According to r2SCAN+U, CrAgLi2Cl6 (space group R3) has a spontaneous magnetization of 0.17 T.
According to r2SCAN+U, Nb2PuO8 (space group C2/m) has a spontaneous magnetization of 0.17 T.
According to r2SCAN+U+rVV10, VSn2CsBr8 (space group P-1) has a spontaneous magnetization of 0.058 T.
At the r2SCAN+U+rVV10 level, FeAgTlBr4 (space group I-4) shows a spontaneous magnetization of 0.20 T.
At the DFT (r2SCAN) level, Cu2EuSiS4 (space group I-42m) shows a spontaneous magnetization of 0.53 T.
According to DFT (r2SCAN), Ga2HfSc2 (space group P4/mbm) has a spontaneous magnetization of 0.17 T and a spin polarization at the Fermi level of -4 %.
At the DFT (r2SCAN) level, AgNp4O12 (space group P-1) shows a spontaneous magnetization of 0.042 T.
At the DFT (r2SCAN) level, Cu2RhO2(SeO4) (space group C2/c) shows a spontaneous magnetization of 0.11 T and a spin polarization at the Fermi level of -100 %.
According to r2SCAN+U+rVV10, TiTl2KCl6 (space group P-1) has a spontaneous magnetization of 0.041 T.
At the r2SCAN+rVV10 level, MnCuTlTe2Se (space group P2_1/m) shows a spontaneous magnetization of 0.26 T and a spin polarization at the Fermi level of 49 %.
At the r2SCAN+U+rVV10 level, K2LiCu2Cl6 (space group C2/m) shows a spontaneous magnetization of 0.044 T and a spin polarization at the Fermi level of -100 %.
At the DFT (r2SCAN) level, RhNiCrMo (space group Pmmm) shows a spontaneous magnetization of 0.24 T and a spin polarization at the Fermi level of -11 %.
At the r2SCAN+U level, Ba2CuF6 (space group Cmce) shows a spontaneous magnetization of 0.086 T.
According to r2SCAN+rVV10, Pu2CeI6 (space group C2/m) has a spontaneous magnetization of 0.46 T and a spin polarization at the Fermi level of 100 %.
At the r2SCAN+U+rVV10 level, MoTlRbBr6 (space group P-31c) shows a spontaneous magnetization of 0.071 T.
At the DFT (r2SCAN) level, Heusler SnMnRh2 (space group Fm-3m) shows a spontaneous magnetization of 0.96 T and a spin polarization at the Fermi level of 64 %. Experimentally, it has a saturation moment per atom of 0.775 μB (L21, spontaneous magnetisation at 4.2 or 5 K).